At the r2SCAN+rVV10 level, a free-standing (-111) film of 5 cation layers cut from monoclinic (P21/c) ZrO2 (at -3% biaxial strain, bare) (remark: not checked against measurements) shows a surface formation energy (mean of both faces, relative to the equally strained crystal) of 1.26 J/m^2, a ΔE vs. unstrained bulk m-phase (P21/c) of 416.8 meV per cation, an energy of the bulk counterpart under the same strain above the strain-free bulk P21/c phase of 87.4 meV per cation and an absolute vacuum-level difference between the two surfaces of 0.00 eV.

At the PBEsol on r2SCAN+rVV10 geometries level, a freestanding (011)-oriented HfO₂ thin film 8 cation layers thick, cut from the ferroelectric orthorhombic Pca2_1 phase (polar axis c, with 1 H2O taken up on each face and 1 × (H⁺ taken off on the positive face and H⁺ added on the negative face) per 37 Å² cell) (remark: not checked against measurements) shows a surface formation energy (mean of both faces, relative to the crystal and free H2O at 0 K) of 0.80 J/m^2, an energy above the monoclinic bulk (space group P21/c), with H₂O referenced to the free molecule at 0 K of 291.7 meV per cation and an E(parent bulk) − E(monoclinic P21/c bulk) of 60.0 meV per cation.

At the r2SCAN+rVV10 level, a free-standing (101) film of 5 cation layers cut from tetragonal (P42/nmc) Hf0.5Zr0.5O2 (indexed on a 3.6 × 3.6 × 5.2 Å cell, Hf and Zr in alternate planes, with 1 × (O replaced by 2 F) on each face per 45 Å² cell) (remark: not checked against measurements) shows a surface formation energy (mean of both faces, relative to the crystal and free HF and H2O at 0 K) of 0.57 J/m^2, an energy with respect to the bulk monoclinic (P21/c) phase and isolated HF and H₂O molecules at 0 K of 256.3 meV per cation, an E(parent bulk) − E(monoclinic P21/c bulk) of 94.9 meV per cation, an E_sub per substitution of 2 F for one O on the pristine slab, using HF and producing H₂O (negative when energetically favoured) of -2.627 eV, an absolute vacuum-level difference between the two surfaces of 0.03 eV and a Δ(E_vac − E_VBM) relative to the bare film (bulk VBM, mean of the two faces) of 0.78 eV.

At the r2SCAN+rVV10//rev-vdW-DF2 level, the (111) surface of Mo3Si (space group Pm-3n) (outer planes as cut: Mo3/Si/Mo3/Si at depths of 0.0/0.7/1.4/2.1 Å) (remark: not checked against measurements) shows a surface formation energy (at mid-range chemical potentials) of 3.65 J/m^2.

According to PBEsol in Quantum ESPRESSO on r2SCAN+rVV10 geometries, anatase TiO₂ (101) (bulk I41/amd, free-standing slab, 6 cation layers) (bare) (remark: not checked against measurements) has a surface formation energy (mean of both faces) of 0.62 J/m^2.